Computed values

compound	symmetry	case	method	remark	result
amorphous ternary oxide containing indium and zinc in a mole ratio of 1 to 3	-	Zn atom (bonded to 4 O; 3.75 Å from the defect) at interstitial H (charge +1; as a hydroxyl; nearest metals Zn at 2.1 Å, Zn at 2.4 Å, In at 2.6 Å, In at 2.7 Å and Zn at 2.7 Å)	r²SCAN	not checked against measurements; a learned potential made the glass; includes a lasting rearrangement of the glass; without the cell's charged background, about 0.2 eV higher per unit of positive charge; with the core hole its sign may differ	initial-state Zn 1s binding energy relative to the average for zinc in the defect-free film -0.15 eV; initial-state chemical shift of the Zn 1s XPS binding energy from the same atom's defect-free value 0.22 eV
α-cristobalite SiO2(101) with 4.9 single silanols per nm²	-	C atom (in C8H23HfN4; bonded to 3 H and C; one of 2 alike) of the adsorbed product of the step O-Hf(NEtMe)3* + Me2NNH2 → O-Hf(NEtMe)2(NHNMe2)* + HNEtMe (earlier: Hf(NEtMe)4 binds at O-H and loses NEtMe as HNEtMe), coverage 0.61 per nm²	r²SCAN ΔSCF on r²SCAN+rVV10 geometries	not checked against measurements; the product may have lower forms	carbon 1s core-electron binding energy shift (ΔCEBE) from the C site with 3 H and one C as bonded neighbours in an isolated TEMAH molecule -0.44 eV; initial-state part of the C 1s shift (relative to C bonded to 3 H and C in gaseous Hf(NEtMe)4) 0.20 eV; final-state (screening) part of the C 1s shift (relative to C bonded to 3 H and C in gaseous Hf(NEtMe)4) -0.64 eV
clean Ru(0001) surface	-	N atom (in C5H16NSi2; bonded to H and 2 Si, and to Ru of the surface) of reacted SiMe3(NHSiMe3) (split into C5H16NSi2 (on Ru) and CH3 (on Ru)), 0.99 nm⁻² coverage	r²SCAN ΔSCF on r²SCAN+rVV10 geometries	not checked against measurements; other products may be lower	core-level N 1s binding-energy shift (relative to N bonded to H and 2 Si in gaseous SiMe3(NHSiMe3), after adding the adsorbate-free surface's work function) -0.11 eV; initial-state part of the N 1s shift (relative to N bonded to H and 2 Si in gaseous SiMe3(NHSiMe3), after adding the adsorbate-free surface's work function) 2.58 eV; final-state (screening) part of the N 1s shift (relative to N bonded to H and 2 Si in gaseous SiMe3(NHSiMe3), after adding the adsorbate-free surface's work function) -2.69 eV
NbN	#187	H hopping between interstitial positions, slowest axis, which lies in the (001) plane, without tunneling correction	r²SCAN+rVV10 + harmonic transition-state theory on rescaled r²SCAN geometries and vibrations	not checked against measurements	log10 diffusivity (m²/s, T = 100 °C) -36.5; log10 diffusivity (m²/s, T = 400 °C) -22.7; log10 diffusivity (m²/s, T = 800 °C) -16.3; activation energy for diffusion from the Arrhenius slope at 400 °C 2.30 eV; log10 of the diffusion pre-exponential factor D0 (m²/s) at 400 °C -5.5
TaSi2	#180	Ag interstitial (Ag_i)	RPBE on r²SCAN geometries	not checked against measurements	Ag defect formation energy (reference: elemental bulk Ag) 5.43 eV
monoclinic ZrO2	-	Os replacing Zr (Os_Zr), total magnetic moment 1 μB for q = -3 and 0 μB for q = -4, metastable configuration at q = -4	HISS	one charge is never the lowest (negative U); it has rearranged away from the named sites; the host also self-traps holes; such values missed their lab check	vertical photoluminescence energy for hole capture at charge -4 5.17 eV
fourth intermediate in the aqueous cleavage of the Si-N bond of Si(NH2)2F-NHSiH3 (a cluster model of silicon nitride) by H3PO4	-	6 further explicit waters, etchant at 1 mol/L, associative path; at this point: adduct	ωB97M-V/SMD//B3LYP-D4	-	Wiberg bond order (WBO) of the silicon–nitrogen bond to the leaving group 0.49; IAO charge on the central Si atom 1.80 e; IAO atomic charge on the departing N atom -0.93 e
Si(110) with adsorbed H covering the rest of the surface	-	band of the rock of CH3 bonded to Si (mixed with the wag of SiH2 bonded to C and Si; Si-C stretch of CH3 bonded to Si; the lower in wavenumber of 2 such; one mode per cell) at the reacting site before the step SiH2CH3* → SiH* + CH4(g) (at two bonded surface atoms (Si-SiH2CH3 and Si-H)), slab model with a cell area of 1.3 nm²	GGA-PBEsol	not checked against measurements; rough, from few k-points	in-plane infrared intensity Ix + Iy per cell 16 km/mol
cassiterite (SnO2)	-	Ga replacing Sn (Ga_Sn), q = -1, defect density 1×10²⁰ cm⁻³, without phonon-carrier scattering	PBEsol (partly with r²SCAN force constants) + T-matrix and Boltzmann transport	the same calculation in r2SCAN missed its lab check on dopants that give free carriers; the defect's scattering is probably a little low	κL (⊥ c, 300 K) 30.5 W m-1 K-1; phonon thermal conductivity parallel to the c-axis at T = 300 K 44.7 W m-1 K-1
the gas-phase ion-pair formation e⁻ + Zn(CF3) → Zn⁺ + CF3⁻ + e⁻	-	-	PBE0-D3(BJ)//ωB97X-D3(BJ)	not checked against measurements	thermochemical reaction threshold ΔE(0 K) 8.48 eV
glassy HfO2	-	reaction Hf-O + NH3 → Hf-NH2 + H-O of one molecule with one Hf-O bond, representative scissile bond of 2.04 Å, attacked Hf center 6-fold coordinated by O, departing O 3-fold by Hf, angled 103° and 140° from that bond	transition-state theory on r²SCAN+rVV10	not checked against measurements; a learned potential made the glass; other bonds change too; includes the molecule's move from another atom, where it may react more easily; the attacked bond doesn't fully break; no tunnelling or back reaction	common logarithm of the preexponential factor A in s⁻¹ (T = 25 °C, zero-point contribution included) 14.5; common logarithm of the preexponential factor A in s⁻¹ (T = 400 °C, zero-point contribution included) 13.6; common logarithm of the preexponential factor A in s⁻¹ (T = 900 °C, zero-point contribution included) 13.3
reaction of [Zn(H2O)6]²⁺ with HO2⁻ in water to give [Zn(HO2)(H2O)5]⁺ and H2O	-	ligand, in any protonation state: peroxide	PBE0-D3(BJ)/SMD//B3LYP-D4 with no outer waters	the same calculation in ωB97M-V/SMD missed its lab check; the method's mean absolute error on like measurements is 8.8 log units	log stability constant (log₁₀ K) at 25 °C 9.9